Calculated properties

Calculations on dissociation of adsorbed C2H2 into 2 adsorbed CH on Mo(321) with harmonic transition-state theory on rev-vdW-DF2 (remark: this method missed its lab check on barriers) yield a 200 °C forward rate constant, log10(k/s⁻¹) of 0.7, a 300 °C forward rate constant, log10(k/s⁻¹) of 3.0, a 400 °C forward rate constant, log10(k/s⁻¹) of 4.6, a log10 of the backward rate constant in site⁻¹ s⁻¹ at 300 °C and unit coverages of 2.7 and a log10 of the reactive sticking probability at 300 °C of 0.0. Calculations on cyclo[C(CH)CHCHCHCH]_ad + O_ad → cyclo[C(C)CHCHCHCH]_ad + OH_ad on the (0001) surface of Ru with harmonic transition-state theory on rev-vdW-DF2 (remark: this method missed its lab check on barriers) yield a log10 of the forward rate constant in site⁻¹ s⁻¹ at 200 °C and unit coverages of -1.1, a log10 of the forward rate constant in site⁻¹ s⁻¹ at 300 °C and unit coverages of 1.4, a log10 of the forward rate constant in site⁻¹ s⁻¹ at 400 °C and unit coverages of 3.2 and a log10 of the backward rate constant in site⁻¹ s⁻¹ at 300 °C and unit coverages of 5.2.